Calculated properties

Crystal, Symmetry, System, Functional, Remark, Result
Ca5Ga2Sb6, Pbam, "Ge on Sb's site, site 4h at 0.02 0.4 0.5", r²SCAN+rVV10 with HSE06 band edges, further charges may be stable, ε(0/−1) − Ev 0.16 eV; Ec − ε(0/−1) 0.21 eV
AlAs (aluminum arsenide), -, -, r²SCAN with HSE06 band edges, -, p-type pinning level above the valence band edge -0.33 eV; n-type pinning energy below the conduction band minimum -0.57 eV
SnWO4, Pnna, "(010) surface, ending in half a plane of Sn over O, from the bulk band edges", hybrid DFT (HSE06), -, ionization potential (IP) 5.47 eV
Al7BN8, "Cm, No. 8", "(021) surface plane, outermost layer Al3BN4, subsurface Al4N3, from the bulk band edges", hybrid DFT (HSE06), -, ionization potential (IP) 7.37 eV
hexagonal dysprosia, -, point defect V_Dy, r²SCAN with HSE06 band edges, further charges may be stable, number of unpaired non-4f electrons (q = +2) 1; number of unpaired non-4f electrons (q = +1) 0.00; number of unpaired non-4f electrons (q = -1) 0.00; number of unpaired non-4f electrons (q = -3) 0.00
antifluorite dicalcium germanide, -, "point defect Cr_Ca, in the growth that favours it most", r²SCAN with HSE06 band edges, -, defect formation energy with EF halfway between the VBM and CBM 1.77 eV
parawollastonite (calcium metasilicate), -, "point defect C_O, site 4e at 0.27 0.12 0.39", r²SCAN with HSE06 band edges, -, ε(−1/−2) − Ev 5.24 eV; Ec − ε(−1/−2) 1.47 eV
wurtzite cadmium selenide, -, -, r²SCAN+rVV10 with HSE06 band edges, -, p-type pinning level above the valence band edge -0.22 eV; n-type pinning energy below the conduction band minimum -0.86 eV